Calculated properties

With revPBE, we obtain for Lu2IrNi (Fm-3m) a density of states within about 0.2 eV of the Fermi energy of 0.490 states/eV per atom and a mean carrier speed at the Fermi energy of 6.383 10⁵ m/s.

Calculations on PbZrNAs (No. 156) (at 1 GPa) with DFT (LDA) yield a density of states within about 0.2 eV of the Fermi energy of 0.412 states/eV per atom and a mean carrier speed at the Fermi energy of 7.048 10⁵ m/s.

With r2SCAN+D3(BJ), we obtain for CsHgBr3 (No. 221) (at 0.5 GPa) a density of states within about 0.2 eV of the Fermi energy of 0.087 states/eV per atom.

Calculations on a 2D sheet of HfTaSe4 with DFT-PBE yield a density of states within about 0.2 eV of the Fermi energy of 0.357 states/eV per atom.